Computed values

zinc blende tin(II) telluride by MS-B86bl (remark: doubtful: the gap is so narrow that the bands may be crossed or inverted) => calculated band-gap energy 0.12 eV; vs measured: SnTe (Fm-3m): band gap 0.3 eV (0 K)
CoCu3Pt4 in P4/mmm, on the lattice of CoCu3Al4 by DFT-r2SCAN => mean nearest-neighbour distance 2.530 Å, average nearest-neighbor distance at the 14-coordinate Pt site 2.702 Å
YWN3 in P21/m by DFT-PBEsol => K_0 95 GPa
FrKAlAgCl6 in F-43m by SCAN => formation energy per atom -1.76 eV per atom
Nb3MoCu2Al6 in P3m1, +3% [11-20]/[0001] shear strain by DFT-r2SCAN => density of states within about 0.4 eV of the Fermi energy 0.309 states/eV per atom, ΔE vs. the undeformed cell 4.881 meV/atom, stress in shear 3.498 GPa
C3H20N4O10 in Fmm2 by r²SCAN+rVV10 => formation energy per atom -0.92 eV per atom
graphite (carbon) in P63/mmc, +3% [11-20]/[0001] shear strain by rSCAN => calculated band-gap energy 0.00 eV; vs measured: unstrained C (graphite, P63/mmc): band gap 0.0 eV (0 K)
KOsOBr4 in C2/m, [001] axis strained uniaxially by -0.8% by MS-PBEl => density of states within about 0.2 eV of the Fermi energy 0.942 states/eV per atom
Co5Ga6 in Immm, [100] axis strained uniaxially by +2% by DFT-r2SCAN (remark: doubtful: the average over energy may be far from the value at the Fermi level itself, and can even change the other way) => density of states within about 0.4 eV of the Fermi energy 0.472 states/eV per atom
Li4FeN2 in Immm by vdW-DF2 (remark: doubtful: this method may have relaxed the cell to another structure than the given one) => density of states within about 0.2 eV of the Fermi energy 0.413 states/eV per atom, spin polarization near E_F 35.31 %, maximum local spin moment 1.689 μ_B
Co12PdRu3 in P-6m2 by MACE-MPA-0 (machine-learned potential) => C44 81.43 GPa, Voigt-Reuss-Hill Poisson ratio ν_VRH 0.286, isotropic aggregate V_P 5.826 km/s, isotropic aggregate V_S 3.190 km/s, Debye temperature from elastic constants 464.3 K
Be3Zn3S4Te2 in P3m1, (0001) plane strained biaxially by +1.5%, remaining dimensions unchanged by r²SCANh => calculated smallest valence-to-conduction band gap at the same k-point 2.368 eV
Sr3Ag2Zn2Sb4 in P-3m1 by PET-OMAD-S (machine-learned potential) => C44 19.81 GPa, Voigt-Reuss-Hill Poisson ratio ν_VRH 0.275, isotropic aggregate V_P 3.595 km/s, isotropic aggregate V_S 2.004 km/s, Debye temperature from elastic constants 221.1 K
C12H12N2Te2 in P-1, [001] axis strained uniaxially by -1.5% by r²SCAN+D3(BJ) => longest N–neighbour distance in the first coordination sphere 1.338 Å, average Poisson strain 0.494 %
Ba2Pt2Au2BiAsSn2 in Pm by TPSS (remark: doubtful: it includes the strain energy of another functional's geometry) => formation energy per atom -0.69 eV per atom
2H-aluminium phosphide, biaxially strained by -0.75% in the (0001) plane by DFT-PBEsol (remark: without LO-TO splitting) => ω_max(Γ) 440 cm-1
Sc3Ti5C8 in R-3m by PET-OMat-S (machine-learned potential) => V/N 11.1 A^3/atom
KInBiH in P3m1 by rev-vdW-DF2 => Voigt–Reuss–Hill shear modulus 12.07 GPa, Young's modulus E in the Hill approximation 29.96 GPa, C11 51.95 GPa, C12 18.76 GPa, C13 10.09 GPa, C33 18.31 GPa
Cd2Hg4S3Se3 in P3m1, biaxially strained by +2.4% in the (0001) plane by DFT-HSE06 => calculated smallest valence-to-conduction band gap at the same k-point 0.375 eV
Mn4GaC2As in P-6m2, no spin by RPA@PBEsol (remark: doubtful: it includes the strain energy of another functional's geometry) => ΔE vs. FM start 161.1 meV per Mn atom
BeCu2GeO4 in I-4 by DFT-PBEsol => lowest Γ-point phonon frequency excluding acoustic modes (imaginary reported as negative) -67.07 cm-1
C10H4Sb2S2 in P21/c by PBEsol+D3 => calculated band-gap energy 0.00 eV
TiPt3Ag2 in Cmmm by PET-OMAD-S (machine-learned potential) => lowest Γ-point phonon frequency excluding acoustic modes (imaginary reported as negative) 87.78 cm-1
MgYCu2 in P63/mmc by DFT-HSE06 => calculated band-gap energy 0.00 eV